Crystal, Case, Functional, Remark, Thermochemical threshold at 0 K [eV]
dissociative ionization of gas-phase ReOBr by electron impact to give ReBr⁺ + O + 2e⁻, -, CCSD(T)//ωB97X-D3(BJ), "not checked against measurements; some of this molecule's thresholds have a large triples correction; includes a large, rough spin-orbit shift", 14.35
gas-phase dissociative ionization e⁻ + SeH(SMe) → SeH⁺ + SMe + 2 e⁻, -, CCSD(T)//ωB97X-D3(BJ), not checked against measurements, 12.05
gas-phase dissociative ionization e⁻ + Sb(vinyl)2 → Sb(vinyl)⁺ + C2H3 + 2 e⁻, -, CCSD(T)//ωB97X-D3(BJ), not checked against measurements, 10.53
the gas-phase dissociative ionization e⁻ + Mg(CF3)2 → Mg(CF3)⁺ + CF3 + 2 e⁻, -, ωB97M-V//ωB97X-D3(BJ), not checked against measurements, 10.33
dissociative ionization of gas-phase SOBr2 by electron impact to give SBr2⁺ + O + 2e⁻, -, PBE0-D3(BJ)//ωB97X-D3(BJ), not checked against measurements, 13.24
the gas-phase dissociative ionization e⁻ + TiMe → Ti⁺ + CH3 + 2 e⁻, -, CCSD(T)//ωB97X-D3(BJ), not checked against measurements, 9.08
gas-phase dissociative electron attachment e⁻ + MoCl4(OiPr) → MoCl4 + OiPr⁻, -, ωB97M-V//ωB97X-D3(BJ), not checked against measurements, 0.60
gas-phase dissociative ionization e⁻ + PEt3 → PEt2⁺ + C2H5 + 2 e⁻, -, B2GP-PLYP-D3(BJ)//ωB97X-D3(BJ), not checked against measurements, 10.36
the gas-phase dissociative ionization e⁻ + WCl5(SH) → WCl5 + SH⁺ + 2 e⁻, -, ωB97M-V//ωB97X-D3(BJ), not checked against measurements, 11.51
electron-induced heterolytic cleavage RhF6 → RhF5⁺ + F⁻ in the gas phase, -, r2SCAN-D4//ωB97X-D3(BJ), not checked against measurements, 11.45
gas-phase dissociative electron attachment e⁻ + SiH3(NsBu2) → SiH2(NsBu2) + H⁻, -, r2SCAN-D4//ωB97X-D3(BJ), not checked against measurements, 2.88
the gas-phase dissociative ionization e⁻ + ZnEt(NHtBu) → ZnEt + NHtBu⁺ (rearranged) + 2 e⁻, -, PBE0-D3(BJ)//ωB97X-D3(BJ), not checked against measurements, 8.10
gas-phase dissociative electron attachment e⁻ + AlMe2(NH3) → AlMe2⁻ + NH3, -, ωB97M-V//ωB97X-D3(BJ), not checked against measurements, -0.13
Sn(OH) + F⁺ + 2e⁻ channel in the electron ionization of gas-phase SnF(OH), -, ωB97M-V//ωB97X-D3(BJ), not checked against measurements, 22.75
Cl atom elimination from WFCl4 upon gas-phase electron capture to leave the WFCl3⁻ anion, -, ωB97M-V//ωB97X-D3(BJ), not checked against measurements, 0.65
CF3⁺ + CHF2CH2 + 2e⁻ fragmentation channel of gas-phase CF3CH2CHF2 under electron impact, "parent molecule: 1,1,1,3,3-pentafluoropropane", PBE0-D3(BJ)//ωB97X-D3(BJ), -, 13.14
gas-phase dissociative ionization e⁻ + MoCp2Cl2 → MoCp2Cl⁺ + Cl + 2 e⁻, -, PBE0-D3(BJ)//ωB97X-D3(BJ), not checked against measurements; a ground state's spin is unsure, 9.12
dissociative ionization of gas-phase AsHF2 by electron impact to give AsF2⁺ + H + 2e⁻, -, B2GP-PLYP-D3(BJ)//ωB97X-D3(BJ), not checked against measurements, 11.81
gas-phase dissociative electron attachment e⁻ + SbH2(OMe) → SbH2⁻ + OCH3, -, B2GP-PLYP-D3(BJ)//ωB97X-D3(BJ), not checked against measurements, 1.49
electron-induced heterolytic cleavage SiH3O → Si(O)H2⁺ + H⁻ in the gas phase, parent molecule: siloxy radical, B2GP-PLYP-D3(BJ)//ωB97X-D3(BJ), not checked against measurements, 11.17
gas-phase dissociative electron attachment e⁻ + AlMe2(SMe) → AlMe2 + SMe⁻, -, PBE0-D3(BJ)//ωB97X-D3(BJ), not checked against measurements, 2.11
gas-phase dissociative electron attachment e⁻ + TiCpH → TiCp + H⁻, -, PBE0-D3(BJ)//ωB97X-D3(BJ), not checked against measurements; a ground state's spin is unsure, 2.45
Rh(CO)4 + H⁺ + 2e⁻ channel in the electron ionization of gas-phase RhH(CO)4, -, ωB97M-V//ωB97X-D3(BJ), not checked against measurements, 16.36
H atom elimination from SiH3F upon gas-phase electron capture to leave the SiH2F⁻ anion, -, ωB97M-V//ωB97X-D3(BJ), not checked against measurements, 2.46
the gas-phase dissociative ionization e⁻ + CH2FCF3 → CF3⁺ + CH2F + 2 e⁻, "parent molecule: 1,1,1,2-tetrafluoroethane", CCSD(T)//ωB97X-D3(BJ), -, 13.22
dissociative ionization of gas-phase TeOCl by electron impact to give TeO⁺ + Cl + 2e⁻, -, PBE0-D3(BJ)//ωB97X-D3(BJ), not checked against measurements, 12.04
H atom elimination from SnHBr upon gas-phase electron capture to leave the SnBr⁻ anion, -, ωB97M-V//ωB97X-D3(BJ), not checked against measurements, 1.12
gas-phase dissociative electron attachment e⁻ + MoCpH → MoCp⁻ + H, -, ωB97M-V//ωB97X-D3(BJ), not checked against measurements; a ground state's spin is unsure, 2.17
gas-phase dissociative ionization e⁻ + SiMeCl → SiCl + CH3⁺ + 2 e⁻, -, r2SCAN-D4//ωB97X-D3(BJ), not checked against measurements, 13.04
gas-phase dissociative electron attachment e⁻ + MoCl2(OEt) → MoCl2 + OEt⁻, -, PBE0-D3(BJ)//ωB97X-D3(BJ), not checked against measurements, 2.27
the gas-phase ion-pair formation e⁻ + YCl3(CO) → YCl2(CO)⁺ + Cl⁻ + e⁻, -, CCSD(T)//ωB97X-D3(BJ), not checked against measurements, 8.11
the gas-phase dissociative ionization e⁻ + AlH(OtBu) → Al(OtBu)⁺ + H + 2 e⁻, -, B2GP-PLYP-D3(BJ)//ωB97X-D3(BJ), not checked against measurements, 9.78